formula & space group & theory & calculated least direct gap [eV] \\
\hline
AlGaN$_2$ & Pna2$_1$, #33 & HSE06 & 4.44 \\